Computed values

Formula & Symmetry & Method & Result \\
\hline
RbCu2TaTe4 & Ama2 & r2SCAN+rVV10 shifted to the HSE06 gap & zero-frequency electronic refractive index 2.77; optical dielectric constant 7.69; optical constant n at 589 nm 3.40; Δn (long-wavelength limit) 0.072; birefringence at 589 nm 0.110; direct-transition absorption onset at α = 1 × 10⁴ cm⁻¹ 2.01 eV \\
rhombohedral Rb2CoMnCl6 & R-3m & r2SCAN+U & net magnetization 0.094 T \\
Li$_{2}$Mn(CO$_{3}$)(SO$_{4}$) & P2$_{1}$/m, No. 11 & r2SCAN+U & energy above hull (E$_{hull}$) 79 meV atom⁻¹; mass density 2.65 g/cm3 \\
platinum pernitride & Pa$\bar{3}$, No. 205 & DFT-r2SCAN & EFG tensor eigenvalue V$_{zz}$ for N 5.69 ×10²¹ V/m²; asymmetry parameter η of the N EFG tensor 0.00; magnitude of C$_{Q}$(N) 2.81 MHz; highest pure quadrupole resonance frequency of nitrogen 2.11 MHz \\